Computed values

orthorhombic CaZrO$_{3}$ [Pnma], +1.6% [010] uniaxial strain / r2SCAN meta-GGA / maximum first-shell O–neighbour separation r$_{max}$: 2.447 Å / average strain perpendicular to the loading direction: -0.358 %
triclinic C$_{7}$H$_{5}$Cl$_{2}$NO$_{2}$ [P-1], cell parameters taken from C$_{7}$H$_{5}$Br$_{2}$NO$_{2}$ / r²SCAN+D3(BJ) / avg. NN distance r$_{NN}$: 1.219 Å / Cl-site bond distance averaged over the first neighbor shell: 1.732 Å
Sr2PdPtAu2Al4 [Amm2], on the lattice of Ca2PdPtAu2Al4 / r2SCAN meta-GGA / calculated E$_{g}$: 0.00 eV
MoSi2-type Cr$_{2}$Al, uniaxial [100] strain of +2%, laterally clamped / DFT (PBEsol) / electronic density of states near the Fermi level (within about 0.2 eV): 0.864 states/eV per atom / Fermi velocity averaged over the Fermi surface: 2.692 10⁵ m/s / strain energy E$_{s}$: 5.338 meV atom⁻¹ / uniaxial stress (tension positive): 6.822 GPa
hexagonal LiNi$_{5}$ [P-62m] / r2SCAN meta-GGA / atomic volume: 10.6 Å³/atom
Sc2CuIn3 [P3m1] / HSE06 hybrid DFT / calculated E$_{g}$: 0.00 eV
trigonal CdHgZnS$_{3}$ [P3m1] / Stillinger-Weber (force field) / bulk elastic modulus: 78 GPa
orthorhombic WMo$_{2}$CrC$_{4}$ [Imm2], ordering with Imm2 symmetry, 67% of pairs unlike / MACE-MPA-0 (machine-learned potential) / modulus of rigidity (Hill average): 171.1 GPa / Hill Young's modulus E$_{H}$: 444.5 GPa / highest phonon frequency at q = 0 for the cell used in the calculation: 605.5 cm^-1 / ΔE vs. Amm2 order: -0.898 meV atom⁻¹ / Voigt-Reuss-Hill Poisson ratio ν$_{VRH}$: 0.299 / longitudinal wave velocity of the polycrystalline aggregate: 7.729 km/s